First-principles data

vdW-DF-cx gives Vac$_\text{Mg}^{0}$ (site 1 of 3) in Mg$_{3}$Zn$_{4}$O$_{7}$ in R3m, #160 (42-atom cell) a net spin moment of the cell of 1.93 μB and a largest spin moment on one atom of 0.391 μB. GGA-PBEsol gives a (10-10)-oriented VNbC$_{2}$ surface in R-3m, #166 (5.3 Å film) a density of states within about 0.2 eV of the Fermi level of 0.495 states/eV per atom. PBEsol+D3 predicts that a (110)-oriented Li$_{3}$Cd surface in Fm-3m, #225 (9.3 Å film) has a work function of 3.34 eV. GGA-PBE gives a (010)-oriented ordered Hf$_{0.5}$Zr$_{0.5}$Se$_{2}$ surface in P2$_{1}$/m, #11 (4.0 Å film) a calculated smallest direct gap of 1.573 eV. r²SCAN gives Si$_{7}$C in P-43m, #215 a lattice constant a of 5.169 Å. GGA-PBE predicts that WMoN in P2/m, #10 has a density of states within about 0.2 eV of the Fermi level of 0.564 states/eV per atom. r²SCAN gives a (11-20) thin film of ordered Mg$_{0.2}$Zn$_{0.8}$S (about 8 Å thick (on the ordered crystal's own axes), with Te for the outermost S) an electron affinity of 3.10 eV. r2SCAN+D3(BJ) gives a (0001)-oriented Cu$_{3}$Sn surface in P6$_{3}$/mmc, #194 (10.8 Å film) (remark: doubtful: it includes the strain energy of another functional's geometry) a surface energy of 1.54 J/m2. GGA-PBEsol gives Vac$_\text{Te}^{0}$ (next to 3 Ge) in a sheet of GeSb$_{2}$SeTe$_{3}$ (28-atom cell, from the pure elements) (remark: doubtful: it includes the strain energy of another functional's geometry) a formation energy of 1.78 eV. GGA-PBEsol gives a neutral In interstitial in GaInN2 in P3m1 (36-atom cell, from the pure elements) a formation energy of 7.15 eV. MS2 gives ordered Si$_{0.25}$Ge$_{0.75}$ in Cm, #8 (remark: doubtful: it includes the strain energy of another functional's geometry) an energy of mixing from Si and Ge in the C2/m structure of 17.81 meV/atom. GGA-PBEsol gives a (111) film of Fe3Pt (about 11 Å thick, with Mn for the outermost Fe) a net magnetic moment of 2.33 μB/atom. PBE+D3(BJ) gives MnCl$_{2}$ in Ccce, #68 a lattice constant a of 5.327 Å, a lattice constant b of 5.335 Å and a lattice constant c of 10.53 Å. GGA-PBE gives Cs$_{2}$HfS$_{3}$ in P2$_{1}$/m, #11 (remark: doubtful: it includes the strain energy of another functional's geometry) a formation energy of -1.45 eV/atom. HSE gives a 2D form of InTe in P6$_{3}$/mmc, #194 (3 layers) an ionization energy of 5.20 eV. GGA-PBEsol gives HfTiN in Cmmm, #65 a density of states within about 0.4 eV of the Fermi level of 0.477 states/eV per atom.